With r²SCAN, we obtain for Cd3SSe2 in Cc an a of 7.405 Å, a lattice parameter b of 12.83 Å and a unit-cell edge length c of 7.402 Å.
Calculations on VNi14Ga in P4/mmm with r²SCAN (remark: doubtful) yield an a of 4.962 Å and a unit-cell edge length c of 6.990 Å.
Calculations on a (11-20)-oriented surface of TlBr in P63/mmc (film 11.2 angstroms in thickness) with WC yield an electron affinity of 3.0 eV.
Calculations on a (010)-oriented surface of SrZrSe3 in Pnma (film 7.9 angstroms in thickness) with HSE yield a mean nearest-neighbor separation of 2.627 Å, a film thickness measured between the outermost atomic centers of 6.873 Å and a min. internuclear distance of 2.496 Å.
Calculations on Sn2SeSTe2 in Pm with r2SCAN+rVV10 yield a density of 5.790 g/cc, a mean nearest-neighbor separation of 2.743 Å, a mean nearest-neighbour (NN) distance of sulfur for a coordination number of 3 of 2.618 Å and a mean nearest-neighbour (NN) distance of selenium for a coordination number of 3 of 2.720 Å.
Calculations on F substituting for O (site 4 of 4) in MgO8Cl2 in P21/c (1 in 32) with r²SCAN yield an a of 4.873 Å, a lattice parameter b of 8.468 Å, a unit-cell edge length c of 7.902 Å and a change in cell volume per atom of 1.431 %.
With r2SCAN+rVV10, we obtain for Co at a substitutional site (CoFe) in fcc Fe in Fm-3m (6.25% Co substitution) a N(E) within ~0.4 eV of EF of 0.864 states/eV per atom, a degree of spin polarisation around EF of -70.11 %, a M_tot per cell of 43.94 Bohr magnetons and a maximum atom-resolved spin moment of 2.912 Bohr magnetons.
With GGA-PBEsol, we obtain for Na6OTe2 in P-3m1 a lowest zone-centre optic mode frequency (negative when imaginary) of 40.69 cm-1.
Calculations on a (10-11)-oriented surface of Pu2O2S in P-3m1 (film 8.8 angstroms in thickness) with r²SCAN (remark: doubtful: the cell isn't fully relaxed) yield an electron affinity of 2.2 eV.
Calculations on a Br-on-N substitution (BrN) in zincblende GaN in F-43m (1 of 16 replaced) with HSE (remark: doubtful: the moment doesn't fit the electron count, so bands are partly filled on this k-mesh) yield a calculated maximum gap around the Fermi energy of 1.326 eV, a calculated energy separation between the highest filled and lowest empty states of 0.000 eV, a M_tot per cell of 1.5 Bohr magnetons and a maximum atom-resolved spin moment of 0.071 Bohr magnetons. As measured, undoped GaN (cubic, F-43m) has a band gap of 3.3 eV.
With AM05, we obtain for Sb4SeTe5 in Imm2 (remark: doubtful: it includes the strain energy of another functional's geometry) a ΔHf of 0.0 eV per atom.
With HISS, we obtain for Ga5Al2N7 in Imm2 a calculated maximum gap around the Fermi energy of 4.492 eV and a calculated energy separation between the highest filled and lowest empty states of 4.492 eV.
With r2SCAN+D3(BJ), we obtain for an I-on-Se substitution (ISe) (site 3 of 3) in NbMo3S2Se6 in P-6m2 (1 of 18 replaced) a substitution energy E_sub of 1.6 eV.
With PBEsol0, we obtain for PbSnSe2 in P-1 a calculated maximum gap around the Fermi energy of 0.893 eV and a calculated energy separation between the highest filled and lowest empty states of 0.893 eV.
With BLYP, we obtain for BaFe2C2 in I4/mmm a N(E) within ~0.4 eV of EF of 0.744 states/eV per atom.
With r²SCAN, we obtain for a (100)-oriented surface of In4GaAs2Sb3 in I-4m2 (film 6.7 angstroms in thickness) a mean nearest-neighbor separation of 2.687 Å, a film thickness measured between the outermost atomic centers of 5.194 Å and a min. internuclear distance of 2.459 Å.
Calculations on a (010)-oriented surface of FeCo3Pt in P21/m (film 3.6 angstroms in thickness) with PBEsol+SOC (remark: doubtful: it includes the strain energy of another functional's geometry) yield a surface energy per unit area of 2.6 J m⁻².
Calculations on LaRuIrAsP in C2221 with HSE yield a N(E) within ~0.4 eV of EF of 0.335 states/eV per atom.
Calculations on a (100)-oriented surface of BaZnOS in Pca21 (film 6.2 angstroms in thickness) with vdW-DF3-opt1 yield an ionisation energy of 4.4 eV.
With RS-DDH, we obtain for Ra2ZrSnO6 in Fm-3m a calculated maximum gap around the Fermi energy of 6.116 eV and a calculated energy separation between the highest filled and lowest empty states of 6.116 eV.
Calculations on Ti5As2S in Pbam with rMS-RPBEl yield a N(E) within ~0.4 eV of EF of 0.697 states/eV per atom.
Calculations on a neutral Se vacancy (VSe) (site 4 of 5) in Pb2Sn4Se5Te in P3m1 (36-atom host supercell) with r²SCAN (remark: doubtful: the cells may differ in a second way, such as a distortion that only some of them made, so their differences needn't come from the stated change) yield a calculated maximum gap around the Fermi energy of 0.311 eV and a calculated energy separation between the highest filled and lowest empty states of 0.311 eV.
Calculations on a (10-10)-oriented surface of Au in Fm-3m (film 11.1 angstroms in thickness) with HSE (remark: doubtful: it includes the strain energy of another functional's geometry) yield a surface energy per unit area of 0.9 J m⁻². In the lab, Au (fcc, Fm-3m) shows a mean surface energy of 1.4 J/m² (solid surface tension).
Calculations on the (110) surface of InNiSb in F-43m (6.6 Å film) with PBEsol+DMFT yield a highest long-lived on-site d-electron moment in the paramagnetic (PM) phase of 0.073 Bohr magnetons, a largest equal-time local magnetic moment of any d shell of 0.966 Bohr magnetons and a quasiparticle mass enhancement of 1.187.
With HSE, we obtain for a Ti-on-Zr substitution (TiZr) (8-fold site) in Zr5GaSn3 in P63/mcm (1 of 20 replaced) a substitution energy E_sub of 0.5 eV.
Calculations on ScZr7 in Immm with N12 (remark: doubtful: it includes the strain energy of another functional's geometry) yield a ΔHf of 0.0 eV per atom.
Calculations on the (110) surface of CsHO in Pnma (9.2 Å film) with r²SCAN yield a calculated smallest direct gap of 3.517 eV.
With MACE-MPA-0 (machine-learned potential), we obtain for a neutral O interstitial in Hf2Se3Te in C2/m (24-atom cell, from the pure elements) (remark: doubtful: it includes the strain energy of another functional's geometry) an E_form of -1.8 eV.
Calculations on BaRuO4 in P21/c with HSE yield an a of 7.295 Å, a lattice parameter b of 7.867 Å, a unit-cell edge length c of 9.103 Å and a conventional-cell β of 126.5 degrees.
With r2SCAN+D3(BJ)-ATM, we obtain for a neutral Nb vacancy in TaNb4Cu4Si4 in I4/m (26-atom cell) a N(E) within ~0.4 eV of EF of 0.385 states/eV per atom.
With GGA-PBEsol, we obtain for the (10-10) surface of Cu11Al in P-62m (11.4 Å film) a surface energy per unit area of 1.9 J m⁻².
With optB86b-vdW, we obtain for Cd2HgTe3 in Imm2 (remark: doubtful: the gap is so narrow that the bands may be crossed or inverted) a calculated band gap Eg of 0.1 eV.